Simulation summary

Formula	Symmetry	System	Method	Calculated minimum direct band gap [eV]
ordered GeS₀.₂Te₀.₈	Cm	+2.4% equibiaxial strain in (001), other strain components zero	GW (G0W0@PBE)	0.967